DFT results

W₃S₄Te₂ (space group Cm) by rVV10 -> theoretical electronic band gap 0.76 eV
BaMg₂Bi₂ (space group I4/mmm), (101)-oriented surface, 4.4 Å thick layer by HISS -> theoretical electronic band gap 1.28 eV
LaCu₂P₂ (space group P4/nmm), (100)-oriented surface, 6.3 Å thick layer by HSE06 -> theoretical electronic band gap 0.00 eV
LiBa₂AlS₄ (space group P2₁/m) by optB88-vdW -> theoretical electronic band gap 2.30 eV
La₂LuScO₆ (space group P3m1), (112̄0)-oriented surface, 5.6 Å thick layer by sX-LDA -> theoretical electronic band gap 3.59 eV
FePt₂ (space group I4/mmm), (001)-oriented surface, 5.7 Å thick layer by HSE12s -> theoretical electronic band gap 0.00 eV
AuAgIn (space group I4mm), (110)-oriented surface, 4.5 Å thick layer by HSE06 -> theoretical electronic band gap 0.00 eV
Sr₂CaAsPO₈ (space group R3m) by LDA -> theoretical electronic band gap 4.44 eV
RaO (space group Fm-3m), (110) surface, 10.0 Å film by PBEsol -> theoretical electronic band gap 0.87 eV
MgHf2S4 (space group C2/m), (001) surface, 11.0 Å film by HSE06 -> theoretical electronic band gap 0.00 eV
Ta3Ru4Al (space group R-3m) by PBEsol -> theoretical electronic band gap 0.00 eV
Sc₂Te₃ (space group Fddd), (100)-oriented surface, 6.1 Å thick layer by HSEsol -> theoretical electronic band gap 0.97 eV
Ti₆Bi₂P (space group P6̄2m), (101̄0)-oriented surface, 12.5 Å thick layer by r²SCAN+D3(BJ) -> theoretical electronic band gap 0.00 eV
K₂HgCl₄ (space group C2/m) by HSE06 -> theoretical electronic band gap 3.79 eV
Zn2Sn2As3Sb (space group P1) by B1WC -> theoretical electronic band gap 0.51 eV
Mg₃Y₃Hg₃Tl₂In (space group Imm2) by MVS -> theoretical electronic band gap 0.00 eV
Ba₂SbSnP (space group P2₁/m) by HSE06 -> theoretical electronic band gap 0.44 eV
CsHg₂GaSe₄ (space group I222), (001)-oriented surface, 4.6 Å thick layer by HISS -> theoretical electronic band gap 3.53 eV
BaAgCuSb₂, (100)-oriented film, thickness t ≈ 7 Å (ordered-cell indices), Co substitution at the outermost Cu sites by r2SCAN -> theoretical electronic band gap 0.00 eV
Mg3Zn2In (space group P4/mmm), (110) surface, 6.9 Å film by r2SCAN -> theoretical electronic band gap 0.00 eV
Mg₂CdS₂Se (space group Cmc2₁), (100)-oriented surface, 6.2 Å thick layer by GW (G0W0@PBEsol) -> theoretical electronic band gap 4.58 eV
KMnO4, (001) film, about 11 Å thick, with S for the outermost O by HSE06 -> theoretical electronic band gap 1.52 eV
Sc₃CuO (space group Cmcm), (110)-oriented surface, 12.5 Å thick layer by r2SCAN -> theoretical electronic band gap 0.00 eV
Hf2BiSb5 (space group Cm) by OFR2 -> theoretical electronic band gap 0.00 eV
W₂Cr (space group I4/mmm), (101)-oriented surface, 11.6 Å thick layer by HSE06 -> theoretical electronic band gap 0.00 eV
ordered Al₀.₅In₀.₂₅Ga₀.₂₅Te₀.₂₅Se₀.₂₅S₀.₅ (space group Pm) by AM05 -> theoretical electronic band gap 1.55 eV
IrZn₂Ge (space group P6₃/mmc), (0001)-oriented surface, 16.4 Å thick layer by r²SCAN+rVV10 -> theoretical electronic band gap 0.00 eV
W₃SeO₁₂ (space group R3̄) by HSE06 -> theoretical electronic band gap 3.16 eV
Co₂NiAl₃ (space group P3m1) by HISS -> theoretical electronic band gap 0.00 eV
MgLa₃Zn₄ (space group R3̄m), (101̄0)-oriented surface, 5.8 Å thick layer by PBEsol -> theoretical electronic band gap 0.00 eV
ordered Ba₀.₅Ca₀.₅O (space group Pnma), (010)-oriented surface, 5.5 Å thick layer by HSEsol -> theoretical electronic band gap 2.47 eV
SrMg₂SnSi (space group I4mm), (100)-oriented surface, 6.9 Å thick layer by v2-sregTM -> theoretical electronic band gap 0.00 eV